Formula	Space group	System	Functional	Remark	Result
As$_2$PS$_6$	P$\bar{3}$1m, #162	-	HSE06+D3(BJ)	doubtful: it includes the strain energy of another functional's geometry	energy relative to the composition-weighted average of AsS$_2$ and PS$_2$ in their P$\bar{3}$m1 forms -43.45 meV/atom
Sn$_2$Cu	Pnma, #62	(100) surface plane, 8.0 Å thin film	DFT-PBEsol	-	calculated VBM–CBM gap 0.00 eV
FeAl6Ge2	P-62m	(10-10) surface, 17.5 Å film	DFT-PBEsol	-	D(E) averaged from about 0.2 eV below to about 0.2 eV above E$_F$ 0.285 states/eV per atom
Sn$_4$Cu$_4$Pd$_3$Ni$_5$	Pmmm, #47	-	DFT-PBEsol	-	heat of formation -0.20 eV atom⁻¹